[DFT-r2SCAN] In2ZnLiP3 [I-4m2, #119]: binding energy of the lowest exciton with the ions' screening = 0.0051 eV, radius of the lowest exciton with the ions' screening = 100.6 Å, share by which the ions weaken the lowest exciton's binding = 49 %, phonon energy under which nine tenths of the ions' screening lies = 51 meV